Simulation summary

r2SCAN meta-GGA gives a Ga atom (bonded to 5 O at 1.86 to 1.98 Å) in amorphous InGaZnO4 (cooled at 3 K/ps) (defect-free, quenched sample 3) (remark: such values missed their lab check; a learned potential made the glass) a quadrupole interaction constant C_Q of the ⁷¹Ga nucleus of 18.0 MHz and an electric field gradient asymmetry parameter of 0.73.